r²SCAN+rVV10//rev-vdW-DF2 run on reaction Ru(C6H6)(chd)* → Ru(cyclo[CH2CHCHCHCHCH])(C6H6)* + H* on Ru(0001) precovered with 7.5 H per nm², 1.59 nm² cell, chd: 1,3-cyclohexadiene (remark: the same calculation in rev-vdW-DF2 missed its lab check on clean surfaces' barriers) finished: forward activation barrier from the adsorbed reactant = 1.36 eV, ETS(covered) − ETS(clean), both relative to the gas phase = 0.17 eV
r²SCAN+rVV10//rev-vdW-DF2 run on the reaction Mo(N(CH3)2)4* → Mo(CH3NCH2)(N(CH3)2)3* + H* on Mo(110) precovered with 4.6 NH per nm², 1.75 nm² cell (remark: the same calculation in rev-vdW-DF2 missed its lab check on clean surfaces' barriers) finished: forward activation barrier from the adsorbed reactant = 0.45 eV, transition-state energy referenced to the vapor-phase reactant = -2.72 eV, ETS(covered) − ETS(clean), both relative to the gas phase = 1.25 eV
r²SCAN+rVV10//rev-vdW-DF2 run on dissociation of adsorbed CH3C(C)OH into adsorbed CH2C(C)OH and H on Rh(211) (remark: the same calculation in rev-vdW-DF2 missed its lab check; the slab's lower magnetic state isn't used) finished: forward activation barrier from the adsorbed reactant = 0.29 eV